We ran r2SCAN+rVV10 on AsTeS<sub>2</sub> (P1) and found that its net magnetic moment is 0.0 μB per atom.
When C<sub>4</sub>H<sub>7</sub>AsO<sub>2</sub>S<sub>2</sub> (P2<sub>1</sub>2<sub>1</sub>2<sub>1</sub>) is calculated with r2SCAN+rVV10, the volume is 11 Å³ per atom.
We ran r2SCAN on InMoTi<sub>2</sub> (Fm-3m) and found that its shear modulus is 42 GPa and its Young's modulus is 115 GPa.
When Sc4O5 (I4/m) is calculated with r2SCAN, the formation energy is -3.5 eV per atom.